Computed values

formula & space group & system & method & remark & result \\
\hline
bare Ru(0001) & - & C atom (in CH3Zn; bonded to 3 H and Zn) of reacted ZnMe2 (split into CH3Zn (on Ru) and CH3 (on Ru)), coverage 0.99 per nm² & r²SCAN ΔSCF on r²SCAN+rVV10 geometries & not checked against measurements; other products may be lower; a charge-transfer final state, so the main line may lie higher & core-level C 1s binding-energy shift (relative to C bonded to 3 H and Zn in gaseous ZnMe2, after adding the adsorbate-free surface's work function) -1.71 eV; final-state (screening) part of the C 1s shift (relative to C bonded to 3 H and Zn in gaseous ZnMe2, after adding the adsorbate-free surface's work function) -2.16 eV \\
alpha-quartz SiO$_{2}$ & - & B interstitial defect, charge +2, spin 1/2, about C1 symmetry, nucleus: B with 3 O at 1.48 to 1.54 Å and 1 Si at 2.33 Å, part of the defect and with the most spin & r²SCAN on HSE06 geometries & this charge is never the stable one & boron-11 quadrupole coupling constant (QCC) -1.96 MHz; ∫(ρ↑ − ρ↓) dV over the atom's Voronoi cell 0.726 electrons \\
the aqueous cleavage of the Ge-O bond of GeH(GeH3)2-OH (a cluster model of germanium) by HF & - & 3 further explicit waters, etchant at 1 mol/L, associative path & PBE0-D3(BJ)/SMD//B3LYP-D4 & this method missed its lab check; no saddle was found, so a constrained structure stands in for it; in ωB97M-V/SMD it lies below a neighboring minimum, so is no barrier from that side & Gibbs free energy change ΔG on going from the separated reactants to the second TS (Ge–O scission) at 25 °C 16.8 kJ mol⁻¹ \\
otherwise unpassivated GaN(10$\bar{1}$0) surface & - & reaction CH3* → CH2* + H* (decomposition of an adsorbed fragment; the group's H moves to a surface N atom that is three or more bonds from its site, and its C atom bonds to a surface Ga atom that is two bonds from its site) at two bonded surface atoms (Ga-CH3 and N-H), 1.32 nm² supercell & RPBE//r²SCAN+rVV10 & not checked against measurements & reaction energy, E(products) − E(reactants) 0.18 eV \\
glassy InGaZnO$_{4}$ & - & Zn atom (bonded to 4 O; 3.43 Å from the defect) at interstitial H (charge -1; as a hydroxyl; nearest metals Zn at 2.6 Å, Zn at 2.7 Å, In at 2.7 Å, In at 2.9 Å and Zn at 3.4 Å) & HSE06 on r²SCAN geometries & such values missed their lab check; a learned potential made the glass; it may ionize in a larger cell; metals trap two of the electrons, and in HSE06 such forms are almost never as stable as charge +1 & ⁶⁷Zn quadrupolar coupling constant C_Q -23.0 MHz \\
wurtzite InN & P63mc & interstitial Mo & HSE06 & the guest may have taken a host atom's site; this charge state isn't settled & nearest-neighbour Mo–N distance, charge state +6 1.83 Å \\
Si(111), with one CH3 on each top Si atom & - & etch step (*Si)3Si(CH3) + H2O(g) → (*Si)3Si(OH) + CH4(g) (H2O replacing CH3), 1.15 nm² cell & ωB97M-V//r²SCAN+rVV10 & not checked against measurements & ΔE$_{ads}$ before reaction (negative if bound) -0.11 eV; energy of reaction between the separated reactants and the separated products -0.85 eV; reaction energy to the adsorbed products, referenced to the separated reactants, excluding desorption -0.99 eV; energy change on desorption of the gaseous product 0.14 eV \\
the gas-phase dissociation GeH3(NHMe)⁺ → GeH3 + NHMe⁺ (rearranged) & - & - & ωB97M-V//ωB97X-D3(BJ) & not checked against measurements & fragmentation energy at 0 K 0.94 eV \\
isolated neutral Al–Au diatomic system & - & state: lowest found, ratio: interaction energy / unscreened nuclear repulsion energy & scalar-relativistic r²SCAN & not checked against measurements & Coulomb screening function at an internuclear distance of 2 Å -0.000371 \\
L10 TiGa & P4/mmm & - & r²SCAN + SOC & not checked against measurements & specific Sharvin conductance, (001) plane 0.611 ×10¹⁵ S/m²; specific Sharvin conductance, (100) plane 0.763 ×10¹⁵ S/m²; specific Sharvin conductance, (110) plane 0.829 ×10¹⁵ S/m²; specific Sharvin conductance, (101) plane 0.744 ×10¹⁵ S/m²; specific Sharvin conductance, (111) plane 0.815 ×10¹⁵ S/m²; ⟨G/A⟩ in the ballistic limit, averaged over all plane normals 0.761 ×10¹⁵ S/m² \\
Si-N cleavage reaction in silicon nitride wet etching by aqueous HF$_{2}$⁻ (model cluster Si(NH$_{2}$)$_{3}$-NHSiF$_{3}$) & - & plus 3 explicit H2O, etchant conc. 1 M, proceeding associatively & ωB97M-V/SMD//B3LYP-D4 & this method missed its lab check & electronic energy of the post-reaction complex with respect to the separated reactants -73.3 kJ mol⁻¹ \\
dissociation of adsorbed CH$_{3}$NHC into adsorbed CH$_{3}$NC and H on Rh(111) & - & - & rev-vdW-DF2 & this method missed its lab check & forward barrier E$_{a}$,fwd, referenced to the adsorbed reactant 1.29 eV \\